{"compound": "SiF2CH3* dissociation into CH3* and SiF2* on Ru(0001)", "method": "rev-vdW-DF2", "C-Si separation at the saddle point for the dissociating bond [Å]": 2.17, "absolute value of the transition-state imaginary frequency, frozen slab [1/cm]": 101, "transition-state net Bader charge of the adsorbate [e]": 0.00, "ZPE correction to Ea,fwd [eV]": -0.03}
{"compound": "an O vacancy with added 2 F near the interface of amorphous HfO2 on amorphous InGaZn4O7", "system": "0.6 Å into the amorphous InGaZn4O7 from interface 1", "method": "r²SCAN", "remark": "one site in one model; a nearby site is lower; a lower state of another sort isn't counted; includes a wider rearrangement of the stack; a lower structure may be missing; not checked against measurements", "BE (positive if bound) vs. 2 separate interstitial F 6.1 Å into a-InGaZn4O7, EF set at the a-InGaZn4O7 VBM [eV]": 2.31, "binding energy (positive if bound) relative to 2 separate atoms of interstitial F 6.1 Å into the amorphous InGaZn4O7, Fermi level at mid-gap of amorphous InGaZn4O7 [eV]": 2.31, "Eb (positive = bound) vs. 2 isolated interstitial F atoms 6.1 Å into a-InGaZn4O7, EF at the CBM of a-InGaZn4O7 [eV]": 2.31}
{"compound": "loss of one H atom from adsorbed CH3CHCH to the surface, forming CH2CHCH* and H*, on Si-terminated MoSi2(112) in the tetragonal phase", "method": "optB88-vdW//rev-vdW-DF2", "remark": "the same calculation in rev-vdW-DF2 missed its lab check", "Ea from the adsorbed reactant [eV]": 0.73}
{"compound": "the reaction NHNH* → NHN* + H* on Mo(110)", "method": "RPBE//rev-vdW-DF2", "remark": "not checked against measurements", "energy change of the surface reaction, each species adsorbed on its own [eV]": -0.47}
{"compound": "α-quartz silica", "system": "defect pair of Si-site As and O-site N (As_Si–N_O), charge state 0", "method": "r²SCAN", "remark": "such values missed their lab check", "initial-state shift in Si 2p core-electron binding energy (ΔCEBE) from its perfect-crystal value, for a single atom 3.8 Å from the defect center [eV]": 0.00, "initial-state shift in O 1s core-electron binding energy (ΔCEBE) from its perfect-crystal value, for a single atom 3.9 Å from the defect center [eV]": -0.05}
{"compound": "4H-SiC(0001), with one H on each top Si atom", "system": "reaction Si-H* + Si2Cl6 → Si-Si(SiCl3)Cl2* + HCl (ligand exchange on a hydrogen-ended surface; SiCl3 = trichlorosilyl), cell area 0.98 nm²", "method": "HSE06-D3(BJ)//r2SCAN+rVV10", "remark": "not checked against measurements; on the hexagonally stacked one of this polytype's two terraces", "initial-state adsorption energy ΔE_ads (negative if energetically favourable) [eV]": -0.60, "ΔE_rxn (separated reactants → separated products) [eV]": 0.73, "reaction energy from isolated reactants to adsorbed products (before desorption) [eV]": 0.48, "E_des of the gas-phase product [eV]": 0.24}
{"compound": "alpha-alumina", "space_group": "R-3c, rhombohedral", "system": "Al-site Ge (Ge_Al), 1×10²⁰ cm⁻³ of defects in the -1 charge state, neglecting phonon-carrier scattering", "method": "r2SCAN + T-matrix and Boltzmann transport", "remark": "this method missed its lab check on dopants that give free carriers; the defect's scattering is probably a little low", "avg. phonon-defect relaxation rate 1/τ_def (f = 2 THz) [ns⁻¹]": 0.99, "avg. phonon-defect relaxation rate 1/τ_def (f = 3 THz) [ns⁻¹]": 9.1, "avg. phonon-defect relaxation rate 1/τ_def (f = 4 THz) [ns⁻¹]": 180, "avg. phonon-defect relaxation rate 1/τ_def (f = 6 THz) [ns⁻¹]": 130, "avg. phonon-defect relaxation rate 1/τ_def (f = 8 THz) [ns⁻¹]": 150, "avg. phonon-defect relaxation rate 1/τ_def (f = 12 THz) [ns⁻¹]": 190}
{"compound": "clean surface of amorphous InGaZnO4", "system": "etch step *Zn + *OH + HF(g) → *Zn-F + H2O(g) (HF turning OH into H2O, with its F going to Zn; once the site has reacted with 1 HF), 1.16 nm² supercell", "method": "rev-vdW-DF2//r2SCAN+rVV10", "remark": "not checked against measurements; one patch of a glass that a learned potential made; other bonds change too", "ΔE_rxn (separated reactants → separated products) [eV]": 0.44, "reaction energy from the separated reactants to the adsorbed products, before desorption [eV]": -1.01, "desorption energy of the volatile product [eV]": 1.45}
{"compound": "phosphosilicate glass with one P to eight Si (modelled as Si32P4O74)", "system": "reaction P-O + HCl → P-Cl + H-O of one molecule with one P-O bond, at one 1.56 Å bond picked as typical, with the attacked P bonded to 4 O, and the leaving O to 1 P and 1 Si at an angle of 144° to the bond", "method": "rev-vdW-DF2 on r2SCAN+rVV10 geometries", "remark": "the same calculation in r2SCAN+rVV10 missed its lab check on reaction energies; the glass is a bond-switching model", "energy of reaction from the separated gas molecule and glass, negative when energetically favored [eV]": 0.59}
{"compound": "gaseous W(CO)3(PH3)⁺", "system": "doublet, cation of: tricarbonyl(phosphine)tungsten", "method": "ωB97X-D3(BJ)", "Hirshfeld atomic charge of W [e]": 0.44, "lowest CO ligand charge (Hirshfeld) [e]": 0.02, "maximum Hirshfeld ligand charge q_max(CO) [e]": 0.11, "Hirshfeld (stockholder) charge on the phosphane ligand [e]": 0.39, "Hirshfeld spin density on W": 0.70, "lowest net spin Nα − Nβ on one CO ligand (Hirshfeld partitioning)": 0.07}
{"compound": "layer of NO adsorbed on the silicon/titanium-terminated (131) face of TiSi2 in the C54 structure (indexed with a < b < c)", "system": "supercell area of 1.11 nm²", "method": "r2SCAN+rVV10//rev-vdW-DF2", "remark": "not checked against measurements; at best metastable in rev-vdW-DF2", "mean adsorption energy (per adsorbate, negative for favorable adsorption) at a surface density of 9.0 nm⁻² [eV]": -2.50}
{"compound": "Ce-doped polar orthorhombic ZrO2 (Pca2₁) with Ce on 6.25% of cation sites", "system": "one Zr30Ce2O64 quasi-random supercell as a single-domain (111) film, equibiaxial strain of -1%, Voigt axes set with 1 on the long axis and 3 on the polarization vector counted from the fluorite structure", "method": "r2SCAN+rVV10", "remark": "not checked against measurements", "piezoelectric constant e33 [C/m²]": -1.94, "piezoelectric constant e31 [C/m²]": -1.41, "piezoelectric constant e32 [C/m²]": -1.93, "piezoelectric constant e15 [C/m²]": -0.16, "piezoelectric constant e24 [C/m²]": 0.75}
{"compound": "beta-Si3N4", "space_group": "P63/m", "system": "interstitial Ta, charge 0, spin 1/2, about S6 symmetry, nucleus: Si with 4 N at 1.72 to 1.74 Å, 4.55 Å from the atom with the most spin, mean of 6 alike", "method": "r2SCAN on HSE06 geometries", "remark": "the isotropic part lacks core polarization", "A_iso(²⁹Si) [MHz]": 0.71, "anisotropic ²⁹Si hyperfine constant b (A∥ = a + 2b) [MHz]": -0.18}
{"compound": "one Re atom on free-standing pristine monolayer 1T-TiS2", "method": "RPBE on r2SCAN+rVV10 geometries", "remark": "the same calculation in r2SCAN+rVV10 missed its lab check; a second code binds it more weakly", "adsorption energy at the most stable site, relative to the isolated atom (positive = bound) [eV]": 5.32, "ΔETS for atom permeation, referenced to the gas-phase atom [eV]": -3.66}
{"compound": "CH3CHOH* dissociation to CH2CHOH* + H* at the (0001) surface of cobalt", "method": "rev-vdW-DF2", "remark": "not checked against measurements", "energy change of the surface reaction, each species adsorbed on its own [eV]": -0.38}
{"compound": "subsurface interstitial H under the W(110) surface", "system": "the most weakly bound atom of an adsorbed layer of 15.8 H atoms/nm² (9 per cell), with the others left on the surface, most stable site up to 2.15 Å deep", "method": "rev-vdW-DF2", "remark": "this method missed its lab check on pure metals; metastable, as a structure with another adatom moved lies lower", "energy relative to the H adatom [eV]": 1.18}